compound; symmetry; functional; orbital part of the moment on the most strongly magnetic atom with the Perdew-Burke-Ernzerhof functional [Bohr magnetons]
Co2RhPt; P4/mmm; PBE with spin-orbit coupling in second variation; 0.087
I4Lu2MnO2; P-4m2; PBE with spin-orbit coupling in second variation; 0.050
potassium bismuth iron oxide (KBiFe2O5); P4/mmm; PBE with spin-orbit coupling in second variation; 0.024